Computed values

4H-silicon carbide, carbon-site gold, 4H phase, defect on the C h site, charge state +3, without free-carrier scattering, orientationally averaged | PBEsol (partly with r2SCAN force constants) + T-matrix and Boltzmann transport (remark: the same calculation in r2SCAN missed its lab check on dopants that give free carriers; the defect's scattering is probably a little low; from a small supercell, whose images affect the defect strongly) | lattice contribution to the thermal conductivity at 300 K with 1 × 10¹⁷ defects per cm³ 418 W m-1 K-1 | lattice thermal conductivity κL (300 K, 1e18 defects/cm³) 392 W m-1 K-1 | lattice thermal conductivity at 300 K for a defect concentration of 1 × 10¹⁹ cm⁻³ 306 W m-1 K-1 | κL at 300 K with 1 × 10²⁰ defects/cm³ 123 W m-1 K-1
gallium arsenide, arsenic-site bromine, net charge +2 per defect, number density 1 x 10^20/cm^3, scattering by free charge carriers excluded | r2SCAN + T-matrix and Boltzmann transport (remark: this method missed its lab check on dopants that give free carriers; the defect's scattering is probably a little low) | LTC at 300 K with a 20 nm boundary MFP 5.57 W m-1 K-1 | LTC at 300 K with a 100 nm boundary MFP 10.4 W m-1 K-1 | LTC at 300 K with a 1000 nm boundary MFP 17.2 W m-1 K-1
indium phosphide, indium-site zirconium, net charge +1 per defect, number density 1 x 10^20/cm^3, scattering by free charge carriers excluded | HSE06 (partly with r2SCAN force constants) + T-matrix and Boltzmann transport (remark: the same calculation in r2SCAN missed its lab check on dopants that give free carriers; the defect's scattering is probably a little low) | lattice thermal conductivity at 300 K with defect scattering from force-constant changes only 34.8 W m-1 K-1
monoclinic hafnium oxide, hafnium-site indium, defect charge -1, conc. 1E20 cm-3, w/o free-carrier scattering, directional avg. | HSE06 (partly with r2SCAN force constants) + T-matrix and Boltzmann transport (remark: the same calculation in r2SCAN missed its lab check on dopants that give free carriers; the defect's scattering is probably a little low; the host's anharmonic force constants fit less well than usual) | lattice thermal conductivity at 300 K with defect scattering from force-constant changes only 12.3 W m-1 K-1
cubic diamond (carbon), interstitial zinc, with 1 × 10²⁰ cm⁻³ of charge-neutral defects | r2SCAN + T-matrix and Boltzmann transport (remark: this method missed its lab check) | LTC at 300 K with a 20 nm boundary MFP 56.1 W m-1 K-1 | LTC at 300 K with a 100 nm boundary MFP 130 W m-1 K-1 | LTC at 300 K with a 1000 nm boundary MFP 217 W m-1 K-1
alpha-Al2O3 (space group R-3c), Cr on Al's site, neutral, 3 unpaired electrons, 1e20 defects/cm³ | r2SCAN + T-matrix and Boltzmann transport (remark: this method missed its lab check; leaves out scattering by the defect's spin or reorientation) | κL (⊥ c, 300 K) 36.8 W m-1 K-1 | lattice thermal conductivity along the c axis at 300 K 38.1 W m-1 K-1
corundum-type gallium oxide, gallium-site zinc, q = -1, without phonon-carrier scattering, orientational average | HSE06 (partly with r2SCAN force constants) + T-matrix and Boltzmann transport (remark: the same calculation in r2SCAN missed its lab check on dopants that give free carriers; the defect's scattering is probably a little low) | lattice contribution to the thermal conductivity at 300 K with 1 × 10¹⁷ defects per cm³ 14.7 W m-1 K-1 | lattice thermal conductivity κL (300 K, 1e18 defects/cm³) 14.7 W m-1 K-1 | lattice thermal conductivity at 300 K for a defect concentration of 1 × 10¹⁹ cm⁻³ 14.7 W m-1 K-1 | κL at 300 K with 1 × 10²⁰ defects/cm³ 14.4 W m-1 K-1 | κL at 300 K with 1 × 10²¹ defects/cm³ 12.3 W m-1 K-1
zinc-blende GeSi (space group No. 216), vacant Ge lattice site, ordered model, q = +2, without phonon-carrier scattering | HSE06 (partly with r2SCAN force constants) + T-matrix and Boltzmann transport (remark: the same calculation in r2SCAN missed its lab check on dopants that give free carriers; rough, as it's largely extrapolated to long waves; from a small supercell, whose images affect the defect strongly; the real, disordered material conducts heat much less well; a lower structure may have been missed; this charge state may not be the stable one; rough, as an atom is too loosely held to be harmonic) | κL at 300 K with 1 × 10²¹ defects/cm³ 6.13 W m-1 K-1
silicon, substitutional molybdenum atom, charge q = 0, 2S = 2 | r2SCAN + T-matrix and Boltzmann transport (remark: this method missed its lab check; leaves out scattering by the defect's spin or reorientation; rough, as it's largely extrapolated to long waves) | κL at 300 K with 1 × 10²¹ defects/cm³ 25.5 W m-1 K-1
ZnInGaO4 (space group R3m), Cr on In's site, ordered model, neutral, 3 unpaired electrons, 1e20 defects/cm³, averaged over directions | HSE06 (partly with r2SCAN force constants) + T-matrix and Boltzmann transport (remark: the same calculation in r2SCAN missed its lab check; leaves out scattering by the defect's spin or reorientation; the real, disordered material conducts heat much less well) | LTC at 300 K with a 20 nm boundary MFP 5.55 W m-1 K-1 | LTC at 300 K with a 100 nm boundary MFP 9.95 W m-1 K-1 | LTC at 300 K with a 1000 nm boundary MFP 17.0 W m-1 K-1
wurtzite AlN (space group P63mc), Ni on Al's site, neutral, 3 unpaired electrons, 1e20 defects/cm³ | HSE06 (partly with r2SCAN force constants) + T-matrix and Boltzmann transport (remark: the same calculation in r2SCAN missed its lab check; leaves out scattering by the defect's spin or reorientation) | κL (⊥ c, 300 K) 190 W m-1 K-1 | lattice thermal conductivity along the c axis at 300 K 184 W m-1 K-1
germanium, substitutional calcium atom, 1×10²⁰ cm⁻³ defects in the -2 charge state, Ca displaced on relaxation into an interstitial–vacancy-like pair, without phonon–carrier scattering | PBEsol (partly with r2SCAN force constants) + T-matrix and Boltzmann transport (remark: the same calculation in r2SCAN missed its lab check on dopants that give free carriers; from a small supercell, whose images affect the defect strongly; the host's gap nearly or wholly closes in this functional; rough, as an atom is too loosely held to be harmonic; sensitive to a small gap between the defect's levels) | lattice thermal conductivity at 300 K with defect scattering from the mass difference only 47.4 W m-1 K-1 | lattice thermal conductivity at 300 K with defect scattering from force-constant changes only 18.4 W m-1 K-1
beta-Si3N4 (space group P63/m), interstitial Zn, charge +2, no free-carrier scattering, 1e20 defects/cm³, averaged over directions | HSE06 (partly with r2SCAN force constants) + T-matrix and Boltzmann transport (remark: the same calculation in r2SCAN missed its lab check on dopants that give free carriers; the defect's scattering is probably a little low; this method makes the pure crystal's conductivity far too high; rough, as an atom is too loosely held to be harmonic) | LTC at 300 K with a 20 nm boundary MFP 21.8 W m-1 K-1 | LTC at 300 K with a 100 nm boundary MFP 49.3 W m-1 K-1 | LTC at 300 K with a 1000 nm boundary MFP 89.2 W m-1 K-1
aluminum arsenide, aluminum-site iron, 1 × 10^20 defects per cm^3, each with charge -1 and 4 unpaired electrons, no phonon scattering by free carriers | r2SCAN + T-matrix and Boltzmann transport (remark: this method missed its lab check on dopants that give free carriers; the defect's scattering is probably a little low; leaves out scattering by the defect's spin or reorientation) | lattice thermal conductivity at 300 K with defect scattering from force-constant changes only 57.3 W m-1 K-1
boron nitride (space group No. 216), boron-site tungsten, 1 × 10^20 defects per cm^3, each with charge +1 and 2 unpaired electrons, no phonon scattering by free carriers | r2SCAN + T-matrix and Boltzmann transport (remark: this method missed its lab check on dopants that give free carriers; the defect's scattering is probably a little low; leaves out scattering by the defect's spin or reorientation) | lattice thermal conductivity at 300 K with defect scattering from force-constant changes only 357 W m-1 K-1
gallium phosphide, phosphorus-site chlorine, net charge +2 per defect, number density 1 x 10^20/cm^3, scattering by free charge carriers excluded | HSE06 (partly with r2SCAN force constants) + T-matrix and Boltzmann transport (remark: the same calculation in r2SCAN missed its lab check on dopants that give free carriers; the defect's scattering is probably a little low) | LTC at 300 K with a 20 nm boundary MFP 6.21 W m-1 K-1 | LTC at 300 K with a 100 nm boundary MFP 12.2 W m-1 K-1 | LTC at 300 K with a 1000 nm boundary MFP 20.8 W m-1 K-1